1. amorphous multicomponent oxide with In, Ga and Zn cations in a mole ratio of 2:3:1, Ga atom (with a share of the trapped electrons; neighbours O at 1.86, 1.90 and 1.96 Å; nearest metal In at 2.72 Å; 3.88 Å from the defect) at interstitial H (charge -1; as a hydroxyl; nearest metals Zn at 2.4 Å, In at 2.5 Å, In at 2.5 Å, In at 2.6 Å and In at 2.9 Å): LAK ΔSCF on r²SCAN geometries (remark: not checked against measurements; a learned potential made the glass; metals trap two of the electrons, and in HSE06 such forms are almost never as stable as charge +1; includes a lasting rearrangement of the glass; without the cell's charged background, about 0.2 eV higher per unit of positive charge) Ga 2p core-level binding energy shift relative to the Ga average in the defect-free film -0.90 eV
2. cubic Si (silicon) (space group Fd$\bar{3}$m), Ag in an interstitial site at the intrinsic (111) stacking fault, charge +1, relative to its lowest site in the bulk: r²SCAN (VASP) (remark: not checked against measurements) segregation energy at a site with 6 silicon neighbours, 1.6 Å from the fault centre -0.245 eV, segregation energy at a site with 4 silicon neighbours, 4.4 Å from the fault centre -0.014 eV, segregation energy at a site with 4 silicon neighbours, 5.1 Å from the fault centre -0.015 eV, segregation energy at a site with 4 silicon neighbours, 11.4 Å from the fault centre 0.001 eV
3. InGaZnO$_{4}$ (amorphous), O atom (bonded to 2 In and 2 Ga; 2.70 Å from the defect) at an O vacancy holding one H (charge +1; as H on metal; the missing O was bonded to 3 In and 1 Zn; nearest metals In at 2.1 Å, In at 2.3 Å, In at 2.4 Å, Zn at 2.4 Å and Zn at 3.0 Å): HSE06 on r²SCAN geometries (remark: such values missed their lab check; a learned potential made the glass) ¹⁷O quadrupole coupling C_Q (eQV_zz/h) 2.06 MHz
4. a free-standing (101) film of 4 cation layers cut from anatase (I41/amd) TiO2, at -2% biaxial strain, bare: r²SCAN+rVV10 (remark: the same calculation in HSE06 missed its lab check; the k-mesh can miss a band edge) ionisation energy from the bulk band edge (mean of both faces) 7.64 eV